Calculated properties

* C7 Pb1 Si4 [P-6]: PBE+D3(BJ) calculated band-gap energy 0.2 eV
* Ge1 Si1 Ti2 [C2/m], (010) plane strained biaxially by -3.6%: RPBE calculated band-gap energy 0.0 eV
* B3 In1 P4 [P-43m], using the GaB3P4 cell parameters: PBE0 calculated band-gap energy 1.2 eV
* CrN [P-6m2], +3.38% shear strain between [1-100] and [11-20]: LAK calculated band-gap energy 0.0 eV
* Nb1 O1 Te1 [Cmmm]: DFT (LDA) calculated band-gap energy 0.0 eV
* Ge2 Si1 Sn1 [Pmm2], -3% biaxial strain parallel to (010), zero out-of-plane strain: DFT-PBEsol calculated band-gap energy 0.0 eV
* KAgO [I4/mmm]: HSE06@PBE calculated band-gap energy 3.0 eV
* Bi2 Fe1 O6 Sc1 [R3], +2.25% biaxial strain parallel to (0001), zero out-of-plane strain: DFT-HSE06 (remark: not the ground state) calculated band-gap energy 3.5 eV